Calculated properties

Compound & Space group & Method & Sliding barrier ΔE_slide [meV Å⁻²] & Sliding energy barrier (higher value if there are two interlayer gaps) [meV Å⁻²] \\
\hline
Sn₂LiP₂ & R3̄m, #166 & rev-vdW-DF2 & 17.81 & 17.81 \\